## polar o-phase of Hf0.5Zr0.5O2 (Pca2₁), (011)-oriented film at -2% biaxial strain, single Hf16Zr16O64 special quasirandom structure
HSE06 on r2SCAN+rVV10 geometries results
remark: not checked against measurements
calculated band gap: 5.70 eV

## antipolar Pbca-Hf0.5Zr0.5O2 with 6.25% of the host cations replaced by lanthanum and 6.25% by tantalum, film constrained in plane to the (001) net of the polar phase, biaxially strained by +2%, own lowest-energy orientation, alloy modeled by one Hf14Zr14La2Ta2O64 SQS
HSE06 on r2SCAN+rVV10 geometries results
remark: not checked against measurements
calculated band gap (counting any defect levels): 5.05 eV

## layered hexagonal (held flat) AlN with Be on 8.33% of the cation sites and Ge on 8.33% of the cation sites, stress-free, one quasi-random Al40Be4Ge4N48 cell
LDA results
remark: the same calculation in HSE06 missed its lab check
calculated band gap (counting any defect levels): 2.42 eV

## a bilayer of SnSSe (S-Sn-Se from the bottom) on SnSe2 in AbC AcB stacking, sites lettered from the bottom, anions in capitals, strained to a common lattice
optB86b-vdW results
remark: not checked against measurements
calculated band gap: 0.43 eV

## vertical heterostructure of one GaSe monolayer on one polar α-In2Se3-type In2Te3 monolayer, (2×2)/(√3×√3)R30° supercell, polar layer strained to match, polarization pointing toward GaSe on its tetrahedral side
rev-vdW-DF2 with spin-orbit coupling results
remark: not checked against measurements
calculated band gap: 0.36 eV

## LaLuO3 perovskite, (111) film, 0% biaxial epitaxial strain, Pnma
DD-PBE0 on r2SCAN+rVV10 geometries results
remark: not checked against measurements; 4f levels left out
calculated band gap: 6.98 eV

## (111)-stacked superlattice of perovskite-structured CaTiO3 and CaHfO3, period: 1 + 1 cation planes, stress: zero, space group: P21/c
DD-PBE0 on r2SCAN+rVV10 geometries results
remark: not checked against measurements
calculated band gap: 4.87 eV

## polar orthorhombic (Pca21) HfO2 with uncompensated vacancies on 3.12% of the O sites, (111) film at +2% biaxial strain, Hf32O62 cell, uniform polarization reversal with oxygen crossing the cation planes, through Pbcm
HSE06 on r2SCAN+rVV10 geometries results
calculated band gap (at the transition state): 2.47 eV

## polar orthorhombic HfO2 (space group 29) with cation-site Gd at 6.25% and compensating O vacancies on 1.56% of the O sublattice, (001)-oriented film at +2% biaxial strain, single Hf30Gd2O63 special quasirandom structure, lowest unconstrained polarization-switching path found for 32 formula units
HSE06 on r2SCAN+rVV10 geometries results
remark: 4f levels left out
calculated band gap (at the transition state): 5.10 eV

## (Sr, Si)-codoped AlN in the rocksalt structure (4.17% and 4.17% of cation sites, respectively), fully relaxed, single Al44Sr2Si2N48 SQS
LDA results
remark: the same calculation in HSE06 missed its lab check
calculated band gap (counting any defect levels): 3.42 eV

## lanthanum and phosphorus co-doped tetragonal-phase HfO2 (P42/nmc), at 6.25% and 6.25% of cation sites, respectively, fully relaxed, single Hf28La2P2O64 SQS
LDA results
remark: not checked against measurements; the tetragonal cell is distorted, and is tetragonal only on average
calculated band gap (counting any defect levels): 4.38 eV

## (Li, Ti)-codoped GaN in the rocksalt structure (12.5% and 25% of cation sites, respectively), fully relaxed, single Ga30Ti12Li6N48 SQS
PBEsol results
remark: the same calculation in HSE06 missed its lab check
calculated band gap (counting any defect levels): 0.74 eV